r2SCAN meta-GGA run on MgRe2N4 (space group P6_3/mmc) finished: atomic volume = 11.4 Å^3/atom